First-principles data

| Crystal | System | Functional | Mo–ligand carbonyl O bond length [Å] | Mo–O_oxo distance [Å] | Bond distance between molybdenum and the hydroxyl oxygen [Å] | Mo–OH₂ distance [Å] |
|---|---|---|---|---|---|---|
| aqueous [MoO(C5H7O2)(OH)2(H2O)] | distorted octahedral, doublet, ligand bound by 2 carbonyl O; ligand, in any protonation state: acetylacetonate | B3LYP-D4/C-PCM with no outer waters | 2.070 | 1.688 | 1.945 | 2.500 |